DFT results

formula & space group & system & functional & remark & result \\
\hline
wurtzite AlN & - & Al(N) defect, total spin moment of 1 μB in the -1 charge state and 0 μB in the -2 charge state & r2SCAN & such values missed their lab check & emission width at 0 K (hole capture at charge -2) 0.48 eV \\
zinc-blende GaAs & F-43m & Se on As's site next to a vacancy of As, net spin 1 μB at charge -1 and 0 μB at charge -2, in a metastable form at charge -1 & HSE06 & one charge is never the lowest (negative U); the same atoms are lower as another defect; it has rearranged away from the named sites; such values missed their lab check & emission width at 0 K (electron capture at charge -1) 0.15 eV; emission width at 0 K (hole capture at charge -2) 0.09 eV \\
4H-SiC & - & Ge(Si)-V(C), Si_h–C_k site pair, total magnetization 1 μ_B (q = -1) and 0 μ_B (q = -2) & HSE06 & such values missed their lab check & emission width at 0 K (hole capture at charge -2) 0.34 eV \\
monoclinic HfO2 & P21/c & S on O's site next to a vacancy of O, on the O site with 3 Hf neighbours at a mean 2.08 Å and the O site with 3 Hf neighbours at a mean 2.08 Å, net spin 0 μB at charge 0 and 1 μB at charge -1, in a metastable form at charge 0 & HISS & one charge is never the lowest (negative U); the host also self-traps holes; such values missed their lab check & emission width at 0 K (hole capture at charge -1) 0.48 eV \\
hexagonal La₂O₃ & P3̄m1 & Ge(La) defect, total spin moment of 0 μB in the -1 charge state and 1 μB in the -2 charge state & HISS & one charge is never the lowest (negative U); one vibration describes it poorly; the host also self-traps holes; such values missed their lab check & emission width at 0 K (hole capture at charge -2) 0.42 eV \\
alpha-quartz SiO₂ & P3₂21 & B(Si)-Cuᵢ, total spin moment of 1 μB in the +1 charge state and 0 μB in the 0 charge state & HISS & such values missed their lab check & emission width at 0 K (electron capture at charge +1) 0.57 eV; emission width at 0 K (hole capture at charge 0) 0.55 eV \\
diamond cubic Si & Fd3̄m & Ge(Si)-N(Si), total spin moment of 1 μB in the 0 charge state and 0 μB in the -1 charge state & HISS & such values missed their lab check & emission width at 0 K (hole capture at charge -1) 0.19 eV \\
monoclinic ZrO₂ & - & Ir(Zr) defect, total spin moment of 1 μB in the -2 charge state and 0 μB in the -3 charge state & r2SCAN & one charge is never the lowest (negative U); the host also self-traps holes; such values missed their lab check & emission width at 0 K (hole capture at charge -3) 0.48 eV \\